Calculated properties

With PBEsol on HSE06 geometries, we obtain for a Sc–F defect pair (Sc_Si–Fᵢ) in 4H-silicon carbide (4H polytype, charge +1, spin 1/2, on the quasi-cubic site of Si, about Cs symmetry, nucleus: Sc with 1 F at 1.88 Å, 4 C at 2.06 to 2.20 Å and 3 Si at 2.60 Å, part of the defect, 2.17 Å from the atom with the most spin) (remark: not checked against measurements) a quadrupole coupling eQVzz/h of ⁴⁵Sc of -21.0 MHz.